Simulation summary

Sc4B3Bi in Cmme, No. 67 by r2SCAN meta-GGA → mean atomic volume 17 Å^3/atom
SrSiB2O6 in P212121, No. 19 by r2SCAN meta-GGA → formation energy -2.9 eV atom⁻¹
CuNi2PtO5 in Cmcm, No. 63 by r²SCAN+U (remark: the magnetic order is undecided) → net magnetization 0.0 μB per atom
Zn2HfGeO6 in Pbca by r2SCAN meta-GGA → D_calc 6.26 g/cm3, energy relative to competing phases 63 meV atom⁻¹, E_coh 5.33 eV atom⁻¹